FeCo2AlC (P4/mmm) was studied in MACE-MPA-0 (machine-learned potential), where its Voigt–Reuss–Hill shear modulus equals 107.6 GPa, its Young's modulus (Voigt–Reuss–Hill average) equals 276.1 GPa, its elastic tensor component C11 equals 404.8 GPa, its elastic tensor component C12 equals 107.2 GPa, its elastic tensor component C13 equals 124.0 GPa and its elastic tensor component C33 equals 384.5 GPa.

Within DFT (PBEsol), PbSnO3 (R-3) is found to have a Voigt–Reuss–Hill shear modulus of 23.61 GPa, a Young's modulus (Voigt–Reuss–Hill average) of 59.14 GPa, an elastic tensor component C11 of 154.5 GPa, an elastic tensor component C12 of 64.94 GPa and an elastic tensor component C13 of 24.64 GPa.